Computed values

* Sr4ZnGa (P4/mmm): r2SCAN+rVV10 compression modulus 21 GPa
* triclinic NbV3(PO4)6 (P1, #1): r2SCAN+U compression modulus 58 GPa
* BaNbF6 (P-1): DFT (r2SCAN) compression modulus 41 GPa
* tetragonal YScN2 (P4/mmm, #123): DFT (r2SCAN) compression modulus 186 GPa
* NiP2O6 (C2/c): r2SCAN+U compression modulus 100 GPa
* Zr2BrCl3 (P-6m2): r2SCAN+rVV10 compression modulus 39 GPa
* tetragonal LaNiGe2Si (I4mm, #107): DFT (r2SCAN) compression modulus 105 GPa
* orthorhombic Ru5PtGa6 (Immm, #71): DFT (r2SCAN) compression modulus 223 GPa
* tetragonal Hf5Mn4Rh (P4/mmm, #123): DFT (r2SCAN) compression modulus 131 GPa
* triclinic Ca2Fe22O33 (P1, #1): r2SCAN+U compression modulus 169 GPa
* monoclinic SrAg2MgF6 (P2_1/c, #14): DFT (r2SCAN) compression modulus 74 GPa
* rhombohedral Hf2Ti3Cu2 (R3m, #160): DFT (r2SCAN) compression modulus 124 GPa
* tetragonal Lu2Pd2In (P4/mbm, #127): DFT (r2SCAN) compression modulus 101 GPa
* cubic Cs2Sr2(CO3)3 (I2_13, #199): DFT (r2SCAN) compression modulus 43 GPa
* orthorhombic V2Co3Rh3 (Pmmm, #47): DFT (r2SCAN) compression modulus 214 GPa
* ScPdAgAl (F-43m): DFT (r2SCAN) compression modulus 122 GPa
* V5GaC2 (Immm): DFT (r2SCAN) compression modulus 230 GPa
* tetragonal LaZnGa2Al (I-4m2, #119): DFT (r2SCAN) compression modulus 79 GPa
* orthorhombic NbIrGe (Pnma, #62): DFT (r2SCAN) compression modulus 242 GPa
* TiCu4Ag (F-43m): DFT (r2SCAN) compression modulus 153 GPa
* hexagonal Ni5Ir (P-62m, #189): DFT (r2SCAN) compression modulus 241 GPa
* orthorhombic Sc3Ag4Al4 (Immm, #71): DFT (r2SCAN) compression modulus 93 GPa
* orthorhombic Ba8RhPd3 (C222, #21): DFT (r2SCAN) compression modulus 15 GPa
* tetragonal NiPtGe (P4/nmm, #129): DFT (r2SCAN) compression modulus 204 GPa